DFT results

Formula & Symmetry & Case & Method & Remark & Result & expt. \\
\hline
hexagonal C2 Hf1 Si1 & P6₃mc, #186 & - & PET-MAD-S 1.6 (machine-learned potential) & - & formation energy -0.14 eV/atom & - \\
GeSSe & P3m1 & sheet, 1 layer & PBE+D3(BJ) & - & cleavage energy 0.37 J/m2 & - \\
Mg1 O4 Sn3 & - & isolated sheet & HSE06 & - & theoretical band gap 3.43 eV & - \\
Ba2TiSnO6 & Amm2 & neutral Ba vacancy, 30-atom cell & rSCAN & doubtful & net spin moment of the cell 2 μB & - \\
trigonal C1 Ge3(112̄0) & P3m1, #156 & 3.6 Å film & PBEsol & - & ionization energy 4.63 eV & - \\
Al1 N1 & - & germanium at the aluminum position (Ge_Al) in a sheet, 1 in 16 & HSE06 & - & theoretical gap between filled and empty levels 0.000 eV & - \\
orthorhombic Ag2 Cu1 Sn1(100) & Pmn2₁, #31 & 4.7 Å film & PBEsol & - & work function 4.56 eV & - \\
rhombohedral Br1 In1 P1 Sn1 & R3m, #160 & neutral missing phosphorus atom (v_P), 28-atom cell & PBEsol & - & density of states within about 0.4 eV of the Fermi level 0.315 states/eV per atom & - \\
NiIrGe & P4/nmm & Co substituting for Ni, 12.5% Co & PBEsol & - & lattice constant a 3.595 Å; lattice constant c 6.062 Å; mean distance from the doped site to its 12 nearest neighbours 2.556 Å; change in volume per atom 0.052 % & - \\
rock-salt LuBi(001) & - & 15.5 Å film & PET-OMAD-S (machine-learned potential) & - & surface energy 0.34 J/m2 & - \\
orthorhombic Ba1 Bi1 Cl1 O2(100) & Cmcm, #63 & 11.6 Å film & r2SCAN+D3(BJ) & - & ionization energy 6.23 eV & - \\
rhombohedral Ga1 P1(0001) & R3̄m, #166 & 18.9 Å film & r2SCAN+D3(BJ) & doubtful: it includes the strain energy of another functional's geometry & surface energy 1.92 J/m2 & Ga1 P1 (zinc-blende, F-43m): surface energy = 1.9 J/m² ((110) face) \\